[r²SCAN ΔSCF on r²SCAN+rVV10 geometries] bare β-Si3N4(0001), F atom (bonded to Si of the surface; one of 2 alike) of reacted CHF3 (split into CHF (on N) and 2 × F (on Si)), coverage 0.67 per nm² (remark: not checked against measurements; the surface is metastable, as it has a lower form; other products may be lower): F 1s core-electron binding energy shift (ΔCEBE) relative to F bound to C in an isolated CHF3 molecule = -3.19 eV, F 1s CLS in the initial-state approximation, relative to F bonded to C in isolated CHF3 molecules = -1.18 eV, final-state contribution to the F 1s core-level shift relative to F bonded to C in gas-phase CHF3 = -2.01 eV
[HSE06-D3(BJ)//r²SCAN+rVV10] clean (110) surface of InAs, reaction Si2H6(g) → SiH3* + SiH3* (dissociative adsorption; SiH3 goes to the In atom and SiH3 to the As atom) at two bonded surface atoms (bare In and bare As), 1.57 nm² cell (remark: not checked against measurements): ΔE_ads before reaction (negative if bound) = -0.77 eV, ΔE_rxn from the separated reactants to the product = -1.19 eV
[r²SCAN with a full core hole] amorphous In-Ga-Zn-O (In:Ga:Zn = 2:1:3), O atom (of those within 4 Å) whose 1s level changes most at an O vacancy (charge 0) (remark: such values missed their lab check; a learned potential made the glass; some sites may ionize in a larger cell; some sites include a lasting rearrangement of the glass): onset energy E_onset of the O K absorption edge at 0.25 Mb (average of the 5 sites with a first coordination shell of 1 In, 1 Ga and 2 Zn, 1 eV broadening, calibrated against the measured ZnO peak) = 531.98 eV, O K-edge XAS centroid (528–548 eV, 1 eV broadening, calibrated to the measured ZnO peak, averaged over 27 sites) = 538.46 eV, lowest O K-edge XAS centroid among 27 sites (528–548 eV window, 1 eV broadening, aligned to the experimental peak of ZnO) = 538.15 eV, spectral centre of mass of the O K-edge absorption (528 to 548 eV, 1 eV smearing, calibrated using the measured peak of ZnO, maximum among 27 sites) = 539.09 eV, 1σ(E_centroid) for O K-edge XAS over 27 sites = 0.21 eV, center of gravity of the O K-edge absorption between 528 and 548 eV, averaged over the 3 sites with 2 In and 1 Ga nearest neighbors (1 eV broadening, calibrated against the experimental ZnO peak) = 538.35 eV
[RPBE] lattice diffusion of Ga in Cu (remark: the same calculation in r2SCAN missed its lab check): Em of the substitutional Ga–Cu vacancy pair = 0.71 eV